Computed values

We ran HSE06 hybrid DFT on interstitial Ni in ZrSiO4 (I41/amd) (with the pure elements as reservoirs) (remark: a lower state may be missing; a hybrid suits this metal reservoir poorly; not checked against measurements) and found that its defect formation energy at the valence band maximum (q = -2) is 15.81 eV. When the Pd_i defect in cubic calcium difluoride (Fm-3m, #225) (under the most favourable growth conditions for the dopant, Δμ_Pd = 0 eV relative to the elemental phase) is calculated with r²SCAN with HSE06 band edges (remark: a lower state may be missing; not checked against measurements), the defect formation energy at the valence band maximum (q = +1) is -0.39 eV, the defect formation energy at the valence band maximum (q = 0) is 4.74 eV, the defect formation energy at the valence band maximum (q = -1) is 12.62 eV, the defect formation energy at the valence band maximum (q = -2) is 20.14 eV and the ΔHf (EF = E_VBM + Eg/2) is 4.33 eV. When the Au_In defect in cubic ordered In0.75Al0.25As (P-43m, #215) (alloy with ordered site occupancies, growth conditions best suited to forming the defect, μ_Au − μ_Au(elemental) = 0 eV, μ_In − μ_In(elemental) = -0.69 eV) is calculated with r²SCAN+rVV10 with HSE06 band edges (remark: the defect may not keep this charge in a larger cell; not checked against measurements), the defect formation energy at the valence band maximum (q = +2) is 2.25 eV. We ran HSE06 hybrid DFT on Re on Y's site in rhombohedral YOF (R-3m) (with the pure elements as reservoirs) (remark: a hybrid suits this metal reservoir poorly; not checked against measurements) and found that its defect formation energy at the valence band maximum (q = 0) is 9.84 eV, its defect formation energy at the valence band maximum (q = -1) is 13.89 eV, its defect formation energy at the valence band maximum (q = -2) is 19.39 eV, its defect formation energy at the valence band maximum (q = -3) is 25.29 eV and its defect formation energy at the valence band maximum (q = -4) is 31.70 eV. We ran r²SCAN with HSE06 band edges on the Na_Zn defect in cubic ordered Mg0.25Zn0.75Se (P-43m, #215) (alloy with ordered site occupancies, growth conditions best suited to forming the defect, μ_Na − μ_Na(elemental) = -1.96 eV, μ_Zn − μ_Zn(elemental) = -1.66 eV) (remark: not checked against measurements) and found that its defect formation energy at the valence band maximum (q = +1) is 1.87 eV, its defect formation energy at the valence band maximum (q = -1) is 1.89 eV and its ΔHf (EF = E_VBM + Eg/2) is 0.57 eV. When C on O's site in ceria (CeO2) (Fm-3m) (in the growth that favours it most, with chemical potentials relative to the elements of 0 eV for C and -3.28 eV for O) is calculated with r²SCAN with HSE06 band edges (remark: an unsure finite-size correction; not checked against measurements), the defect formation energy at the valence band maximum (q = +6) is -11.58 eV and the ΔHf (EF = E_VBM + Eg/2) is -0.69 eV. When the C_i defect in stibnite diantimony trisulfide (Pnma, #62) (under the most favourable growth conditions for the dopant, Δμ_C = 0 eV relative to the elemental phase) is calculated with r²SCAN+rVV10 with HSE06 band edges (remark: a lower state may be missing; not checked against measurements), the defect formation energy at the valence band maximum (q = +4) is -0.14 eV, the defect formation energy at the valence band maximum (q = +3) is 0.81 eV, the defect formation energy at the valence band maximum (q = +2) is 1.12 eV, the defect formation energy at the valence band maximum (q = +1) is 2.08 eV, the defect formation energy at the valence band maximum (q = 0) is 3.25 eV and the defect formation energy at the valence band maximum (q = -1) is 4.04 eV. We ran r²SCAN with HSE06 band edges on the Ag_i defect in zinc-blende gallium monophosphide (F-43m, #216) (under the most favourable growth conditions for the dopant, Δμ_Ag = 0 eV relative to the elemental phase) (remark: a lower state may be missing; not checked against measurements) and found that its defect formation energy at the valence band maximum (q = +1) is 1.66 eV, its defect formation energy at the valence band maximum (q = 0) is 3.84 eV, its defect formation energy at the valence band maximum (q = -1) is 5.29 eV and its ΔHf (EF = E_VBM + Eg/2) is 2.79 eV.